DFT results

r2SCAN gives ZrNb2Al5 (space group I4/mmm) a ΔH_f of -0.5 eV/atom.